formula & space group & case & functional & result \\
\hline
TiMn3 & Cm & (110) surface & RPBE & DFT-RPBE adsorption energy Ead of molecularly adsorbed N2 -1.95 eV \\
La3SbO & Pm-3m, cubic & - & r2SCAN+rVV10 & theoretical density 7.31 g/cm³; decomposition energy ΔEd (compound minus competing phases) 105 meV/atom; cohesion energy 5.45 eV/atom; density of states at the Fermi level 0.98 per eV per atom \\
MgIrO4 & P2/c, monoclinic & - & hybrid DFT (HSE06) & E_f -1.24 eV/atom \\
V20Si4C7P (010) & Cmm2, orthorhombic & - & DFT (r2SCAN) & vacuum work function 4.71 eV \\
ZrSi2O6 & C2/c & interstitial O & the study of a defect (r2SCAN, against HSE06's band edges) & formation energy of the defect with the Fermi level at mid-gap, under growth conditions that favour it 2.72 eV; formation energy of the interstitial with the Fermi level at midgap, referenced to the pure element 1.62 eV \\
AuPO4 & C2/c & - & the study of doping limits (r2SCAN, against HSE06's band edges) & EC − EF at the n-type doping limit -0.55 eV; p-type doping limit above the VBM 0.25 eV \\
W2Al & P-3m1, trigonal & - & DFT (r2SCAN) & bulk modulus 243 GPa \\
palmierite-type Sr3V2O8 & - & - & DFT (r2SCAN) & theoretical density 4.48 g/cm³; decomposition energy ΔEd (compound minus competing phases) -89 meV/atom; cohesion energy 5.99 eV/atom \\